Calculated properties

r2SCAN+SOC run on tetragonal La₂AgSn₂ (P4/mbm) (remark: doubtful: it includes the strain energy of another functional's geometry) finished: formation energy = -0.7 eV/atom